Computed values

At the r²SCAN level, missing O atom near the interface of amorphous Al2O3 with amorphous InGa3Zn2O8 (2.4 Å into the amorphous InGa3Zn2O8 from interface 1, at a site bonded to 2 Ga + 2 Zn) (remark: one site in one model; shallow levels aren't counted; includes a wider rearrangement of the stack; a lower structure may be missing) shows a stable charge state across the a-InGa3Zn2O8 band gap of 2 e.
At the HISS level, oxygen-vacancy–fluorine complex near the interface of an amorphous HfO2 film on amorphous InGa3Zn2O8 (0.7 Å into the amorphous InGa3Zn2O8 from interface 1) (remark: one site in one model; shallow levels aren't counted) shows a stable charge state across the a-InGa3Zn2O8 band gap of 1 e.